Formula; Symmetry; Case; Method; Remark; Enthalpy of formation [eV atom⁻¹]; observed
Ge7C; P-43m; -; SevenNet-l3i5 (machine-learned potential); -; 0.3; -
Hf3S2Se2Te2; C2/m; -; r²SCAN+rVV10; doubtful: it includes the strain energy of another functional's geometry; -1.5; -
Fe5Co4Ni; P4/mmm; -; DFT (LDA); -; 0.0; -
Sn3Si5; P-43m; -; DFT-PBEsol; -; 0.1; -
TaY3O7; C2221; -; DFT-PBE; -; -3.5; -
MgGeN2; R3m; -; PW91; -; -0.5; -
BiSbS3; Cm; -; PBE+D3(BJ); -; -0.4; -
Mg6BSi2; P-62m; -; DFT-PBEsol; doubtful: it includes the strain energy of another functional's geometry; 0.0; -
InCoFe2; P4/mmm; -; DFT-PBE; -; 0.2; -
MoW3S8; Pmm2; -; PBE+D3(BJ); -; -1.0; -
In2Ga5As7; Cm; Cm order with 48% unlike pairs; PBEsol+D3(BJ); doubtful: it includes the strain energy of another functional's geometry; -0.2; -
LiAgCl2; R-3m; -; LAK; doubtful: it includes the strain energy of another functional's geometry; -1.5; -
Pb4SSe3; P4/mmm; -; PET-MAD-S 1.6 (machine-learned potential); -; -0.7; -
Ti3YLa2O9; P4/mmm; -; DFT-PBE; -; -3.1; -
Sc2Se3; R-3m; -; PBE+D3(BJ); -; -1.7; -
V2O5; I4/mmm; -; DFT-PBE; -; -2.1; V2O5 (Pmmn): formation enthalpy = -373 kcal/mol (298 K)
GeNbCSn; P3m1; -; MACE-MPA-0 (machine-learned potential); -; 0.5; -
InCuAuCo; F-43m; -; DFT (r2SCAN); doubtful: it includes the strain energy of another functional's geometry; 0.1; -
Cd4S2SeTe; Pmmm; -; PET-OMAD-S (machine-learned potential); -; -0.4; -
Zn5CdO6; P3m1; -; SevenNet-0 (machine-learned potential); -; -1.4; -
Ru3SiGe4; P3m1; -; DFT-PBEsol; -; 0.1; -
4H-SiC; -; initial space group P63mc, form 1; revTPSS; -; -0.4; formation enthalpy = -66.6 kJ/mol (4H)
AsSb3STe2Se3; Cm; -; DFT-PBE; doubtful: it includes the strain energy of another functional's geometry; -0.1; -
Ni4Cu3Sn7; P3m1; -; DFT-PBEsol; -; 0.2; -
Ag2Cd3; P4/mmm; -; PET-OMat-S (machine-learned potential); -; 0.0; -
Pd3La7; P63mc; -; DFT (LDA); doubtful: it includes the strain energy of another functional's geometry; -0.4; -
Ba2AuScCl8; P4mm; -; DFT-PBE; doubtful: it includes the strain energy of another functional's geometry; -1.8; -
InAlPAs; R3m; -; PBEsol+D3(BJ); -; -0.3; -
Bi2Zn4S; P4/mmm; -; SevenNet-0 (machine-learned potential); -; 0.2; -
B4N3P; Amm2; -; vdW-DF2; -; -0.7; -
TaGaCGe; R3m; -; SevenNet-l3i5 (machine-learned potential); -; 0.1; -
Nb2Cr2C3Si; P3m1; -; DFT (LDA); -; -0.3; -